Compound & Space group & Theory & Remark & Result \\
\hline
FeCoB2 & P21/m & vdW-DF-C09 & - & maximum site-projected spin moment 0.825 Bohr magnetons \\
ReSnSe$_4$ & #187 & DFT (LDA) & - & volume 21.4 Å³ per atom \\
Fe$_2$WB$_3$ & #12 & DFT (r2SCAN) & doubtful: it includes the strain energy of another functional's geometry & ΔE relative to the Amm2 configuration 11.24 meV per atom \\
SnHfSe$_4$ & #88 & PET-OMAD-S (machine-learned potential) & - & relative total energy (R-3m phase taken as zero) -72.55 meV per atom \\